Simulation summary

We ran scalar-relativistic r²SCAN on the N + Ni system (two neutral atoms in free space) (lowest-energy state found, separate α and β spatial orbitals) and found that its N<sub>α</sub> − N<sub>β</sub> at R = 0.9 Å is 3, its N<sub>α</sub> − N<sub>β</sub> at R = 1 Å is 3, its N<sub>α</sub> − N<sub>β</sub> at R = 1.1 Å is 3, its N<sub>α</sub> − N<sub>β</sub> at R = 1.2 Å is 3, its N<sub>α</sub> − N<sub>β</sub> at R = 1.3 Å is 3 and its N<sub>α</sub> − N<sub>β</sub> at R = 1.4 Å is 3.
We ran scalar-relativistic r²SCAN on a homonuclear pair of neutral xenon atoms in isolation (lowest-energy state found, separate α and β spatial orbitals) and found that its N<sub>α</sub> − N<sub>β</sub> at R = 0.35 Å is 2, its N<sub>α</sub> − N<sub>β</sub> at R = 0.4 Å is 2, its N<sub>α</sub> − N<sub>β</sub> at R = 0.45 Å is 2, its N<sub>α</sub> − N<sub>β</sub> at R = 0.5 Å is 2, its N<sub>α</sub> − N<sub>β</sub> at R = 0.7 Å is 0.00 and its N<sub>α</sub> − N<sub>β</sub> at R = 0.8 Å is 6.